Calculated properties

MgIn4Sn (C2/c) by r2SCAN meta-GGA → lightness in the CIE L*a*b* color space 95, color coordinate a* 0.00, yellowness (b*) 0.00, metric chroma C*ab 0.00
SrSc4Pt5 (P4/mmm) by r2SCAN meta-GGA → lightness in the CIE L*a*b* color space 79, color coordinate a* 0.00, yellowness (b*) 22, metric chroma C*ab 22
FeCoIr2 (I-4m2) by r2SCAN meta-GGA → lightness in the CIE L*a*b* color space 85, color coordinate a* -1, yellowness (b*) -2, metric chroma C*ab 2
BaY5Zn6 (Cmmm) by r2SCAN meta-GGA → lightness in the CIE L*a*b* color space 77, color coordinate a* 1, yellowness (b*) 0.00, metric chroma C*ab 1
Y2Pd2Pt4Si (I4/mmm) by r2SCAN meta-GGA → lightness in the CIE L*a*b* color space 80, color coordinate a* -1, yellowness (b*) 2, metric chroma C*ab 2
Ca2Rh5InSi2 (P4/mbm) by r2SCAN meta-GGA → lightness in the CIE L*a*b* color space 78, color coordinate a* 2, yellowness (b*) 8, metric chroma C*ab 8
ErGa6 (P4/nbm) by r2SCAN meta-GGA → lightness in the CIE L*a*b* color space 85, color coordinate a* 2, yellowness (b*) -2, metric chroma C*ab 3
Hf2TiInN (P4/mmm) by r2SCAN meta-GGA → lightness in the CIE L*a*b* color space 75, color coordinate a* -2, yellowness (b*) -5, metric chroma C*ab 6
SrCuGaGe2 (I-4m2) by r2SCAN meta-GGA → lightness in the CIE L*a*b* color space 79, color coordinate a* -4, yellowness (b*) 0.00, metric chroma C*ab 4
Sr2NiNbO6 (I4/m) by r²SCAN+U → lightness in the CIE L*a*b* color space 42, color coordinate a* 8, yellowness (b*) -7, metric chroma C*ab 11
W3Mo13 (Amm2) by r2SCAN meta-GGA → lightness in the CIE L*a*b* color space 81, color coordinate a* 1, yellowness (b*) -1, metric chroma C*ab 1
AgIn2Te4 (I-4) by r²SCAN+rVV10 → lightness in the CIE L*a*b* color space 62, color coordinate a* -6, yellowness (b*) -1, metric chroma C*ab 6